Simulation summary

We ran r2SCAN+rVV10 on a neutral Ge antisite on the In site in indium nickel germanide InNiGe (space group F-43m) (24-atom cell) and found that its DOS near E_F (about ±0.4 eV) is 0.360 states/eV per atom.

When the calcium platinum aluminum germanide CaPt2AlGe (space group P4/nmm) is calculated with r2SCAN+SOC, the DOS near E_F (about ±0.4 eV) is 0.500 states/eV per atom.